| Formula | Symmetry | System | Theory | Remark | Net moment [μB per atom] |
|---|---|---|---|---|---|
| (110)-oriented NaBa2RuO6 surface | Fm-3m, #225 | 5.8 Å thick | HSE06 | - | 0.10 |
| (100)-oriented VFePtPd surface | I-4m2, #119 | 3.8 Å thick | PBEsol | doubtful | 0.32 |
| Li2UBr6 | C2/m, #12 | - | PBEsol | - | 0.22 |
| RhCo3 | P63/mmc, #194 | - | HSE06 | doubtful: the cells may be in different spin or electronic states, so their differences needn't come from the stated change | 1.70 |